Calculated properties

| compound | space group | case | functional | frequency at 50% cumulative lattice thermal conductivity [cm^-1] | frequency at 90% cumulative lattice thermal conductivity [cm^-1] |
|---|---|---|---|---|---|
| In$_6$TeO$_{12}$ | No. 148 | T/K = 600 | DFT (r2SCAN) | 51 | 186 |
| SnSr$_4$O$_6$ | No. 167 | T/K = 600 | DFT (r2SCAN) | 59 | 235 |
| Sr2HoSbO6 | P21/c | at 600 K | DFT (r2SCAN) | 59 | 201 |
| MoYbO$_4$Cl | No. 2 | T/K = 600 | DFT (r2SCAN) | 41 | 208 |
| Ti$_3$O | No. 149 | T/K = 300 | DFT (r2SCAN) | 105 | 201 |
| CuKO | No. 139 | T/K = 300 | DFT (r2SCAN) | 45 | 108 |
| SnCaS$_3$ | No. 148 | T/K = 600 | DFT (r2SCAN) | 41 | 133 |
| Sr$_2$BN$_2$F | No. 62 | T/K = 600 | DFT (r2SCAN) | 55 | 142 |
| molysite (FeCl3) | R-3 | at 600 K | r2SCAN+U+rVV10 | 49 | 133 |
| double perovskite RuTmSr$_2$O$_6$ | - | T/K = 600 | DFT (r2SCAN) | 60 | 194 |
| defect chalcopyrite Ga$_2$ZnS$_4$ | No. 82 | T/K = 600 | DFT (r2SCAN) | 50 | 84 |
| BiMgBaF | No. 129 | T/K = 300 | r2SCAN+rVV10 | 45 | 99 |
| WAl5 | P6322 | at 600 K | DFT (r2SCAN) | 87 | 280 |
| NbCu$_3$TeSe$_3$ | No. 160 | T/K = 600 | DFT (r2SCAN) | 34 | 68 |
| YSc2N3 | P-3m1 | at 300 K | DFT (r2SCAN) | 116 | 340 |
| Cr$_4$FeCuSe$_4$S$_4$ | No. 216 | T/K = 600 | DFT (r2SCAN) | 47 | 88 |
| langasite-type Ba$_3$Co$_3$TeO$_{14}$P$_2$ | - | T/K = 300 | r2SCAN+U | 39 | 210 |
| In$_2$BaP$_2$ | No. 11 | T/K = 600 | r2SCAN+rVV10 | 42 | 100 |
| Tb$_3$WO$_9$B | No. 173 | T/K = 300 | DFT (r2SCAN) | 47 | 134 |
| BaSm2ZnO5 | Pnma | at 300 K | DFT (r2SCAN) | 49 | 183 |
| GeSeS | Pmm2 | at 300 K | r2SCAN+rVV10 | 59 | 129 |
| La2OS2 | P21/c | at 300 K | DFT (r2SCAN) | 43 | 122 |
| rutile IrO$_2$ | - | T/K = 600 | DFT (r2SCAN) | 133 | 240 |
| 1T-ZrSe$_2$ | - | T/K = 300 | r2SCAN+rVV10 | 47 | 127 |
| BaB$_2$S$_4$ | No. 14 | T/K = 300 | DFT (r2SCAN) | 41 | 285 |
| delafossite AgFeO2 | R-3m | at 300 K | r2SCAN+U | 94 | 229 |
| IrPtCaO$_6$ | No. 163 | T/K = 600 | DFT (r2SCAN) | 88 | 155 |
| In$_2$BaO$_4$ | No. 62 | T/K = 300 | DFT (r2SCAN) | 63 | 149 |
| AlCs$_6$Sb$_3$ | No. 11 | T/K = 300 | r2SCAN+rVV10 | 19 | 59 |
| ZnRb$_4$Sb$_2$ | No. 166 | T/K = 300 | r2SCAN+rVV10 | 22 | 53 |
| ErLiP$_4$O$_{12}$ | No. 15 | T/K = 600 | DFT (r2SCAN) | 57 | 574 |
| GaInMgSe$_4$ | No. 82 | T/K = 300 | r2SCAN+rVV10 | 34 | 76 |